DFT results

(111)-oriented polar orthorhombic Hf0.5Zr0.5O2 (space group Pca2_1) between short-circuited (0001)-oriented ruthenium electrodes, 6 cation planes thick, ordered alloy, hcp Ru strained to fit the film, abrupt single-domain model, polarization counted from cubic fluorite, with 1 O added for each outermost cation at its top interface, polarized toward the top interface; PBEsol on r2SCAN+rVV10 geometries (remark: not checked against measurements); top-interface CBO shift from the stoichiometric-interface value: 0.53 eV